Simulation summary

spinel-type K2Hg(CN)4
functional: r²SCAN+rVV10
c33: 23.2 GPa
c44: 1.5 GPa
c66: 1.5 GPa

ZnAl2O4 spinel (Fd-3m)
functional: HSEsol
c33: 318 GPa
c44: 153 GPa
c66: 153 GPa
experimental value: C44 139 GPa (spinel, single crystal, 298 K, Brillouin scattering)

scheelite-type CaMoO4
functional: revPBE
c33: 94.1 GPa
c44: 25.8 GPa
c66: 30.5 GPa
experimental value: C33 126 GPa (single crystal, 293 K), C44 36.9 GPa (single crystal, 293 K), C66 45 GPa (tetragonal 4/m, single crystal)

NaTl-type LiIn
functional: SCAN
c33: 49.8 GPa
c44: 39.8 GPa
c66: 39.8 GPa
experimental value: C44 26.36 GPa (single crystal, 293 K, ultrasonic)